- TeO<sub>2</sub> (tellurium dioxide) in P2<sub>1</sub>/c: DFT (r2SCAN) net magnetization 0.00 μB per atom
- monoclinic TlAsSe2 in Cm: DFT (r2SCAN) net magnetization 0.00 μB per atom
- NaMo3S3 in C2/m: r2SCAN+rVV10 net magnetization 0.00 μB per atom
- fluorite-type manganese(II) fluoride: r2SCAN+U net magnetization 0.00 μB per atom
- Rb<sub>2</sub>Te<sub>7</sub> in P4/m: r2SCAN+rVV10 net magnetization 0.00 μB per atom
- RbIn(OH)4 in C2: DFT-PBEsol net magnetization 0.00 μB per atom
- LiPdSi in Cmcm: DFT-PBE net magnetization 0.00 μB per atom
- Ac2Ni2Br in P-6m2: r2SCAN+rVV10 net magnetization 0.00 μB per atom
- Al<sub>2</sub>CuIr in Cmme: DFT (r2SCAN) net magnetization 0.00 μB per atom
- AgIBr in Cm: DFT (LDA) net magnetization 0.00 μB per atom
- MoTaSb in P4/nmm: DFT (r2SCAN) net magnetization 0.00 μB per atom
- Y2Ru3Ga in R-3m: DFT (r2SCAN) (remark: the magnetic order is undecided) net magnetization 0.33 μB per atom